## SnSi2CGe2 [Imm2], (100) surface, 7.2 Å film
PBEsol results
mean nearest-neighbour distance: 2.183 Å
geometric slab thickness excluding atomic radii: 6.436 Å
smallest interatomic separation: 1.826 Å